Simulation summary

| formula | system | functional | remark | reaction threshold energy from thermochemistry at 0 K [eV] |
|---|---|---|---|---|
| gas-phase ion-pair process e⁻ + CrO₂(OH)₂ → CrO₂(OH)⁺ + OH⁻ + e⁻ | - | r2SCAN-D4//ωB97X-D3(BJ) | not checked against measurements | 12.17 |
| gas-phase dissociative ionization e⁻ + SeHMe → SeMe⁺ + H + 2 e⁻ | - | ωB97M-V//ωB97X-D3(BJ) | not checked against measurements | 11.97 |
| the gas-phase ion-pair formation e⁻ + Si3H8 → SiH(SiH3)2⁺ + H⁻ + e⁻ | - | PBE0-D3(BJ)//ωB97X-D3(BJ) | not checked against measurements | 10.36 |
| the gas-phase dissociative ionization e⁻ + ZrClBr2 → ZrBr2 + Cl⁺ + 2 e⁻ | - | B2GP-PLYP-D3(BJ)//ωB97X-D3(BJ) | not checked against measurements | 18.15 |
| the gas-phase dissociative electron attachment e⁻ + C2H5 → CH3 + CH2⁻ | parent molecule: ethyl radical | CCSD(T)//ωB97X-D3(BJ) | not checked against measurements | 3.56 |
| gas-phase dissociative ionization e⁻ + i-C3F7OCH3 → CH3OCFCF3 + CF3⁺ + 2 e⁻ | parent molecule: heptafluoroisopropyl methyl ether | r2SCAN-D4//ωB97X-D3(BJ) | - | 12.54 |
| gas-phase dissociative electron attachment e⁻ + AlEtCl → AlCl⁻ + C2H5 | - | r2SCAN-D4//ωB97X-D3(BJ) | not checked against measurements | 1.02 |
| gas-phase dissociative ionization e⁻ + InMe3(py) → InMe3 + pyridine⁺ + 2 e⁻ | py: pyridine | ωB97M-V//ωB97X-D3(BJ) | not checked against measurements | 9.85 |